r²SCAN predicts that LaSc₂Cu₄Al (space group R-3m) has an EFG V_zz (La) of -9.16 ×10²¹ V/m², a η_Q(La) of 0.00, a magnitude of the La quadrupole coupling constant of 45.6 MHz, a highest pure quadrupole resonance frequency of lanthanum of 9.78 MHz, an EFG V_zz (Sc) of 4.20 ×10²¹ V/m² and a η_Q(Sc) of 0.00.